First-principles data

TiHfSr₄Ge₂O₁₂ (P3₂21) by r²SCAN => shear modulus 122 GPa, Young's modulus 301 GPa
Ta₂Cd₂NaN₅ (Cmc2₁) by r²SCAN => shear modulus 39 GPa, Young's modulus 105 GPa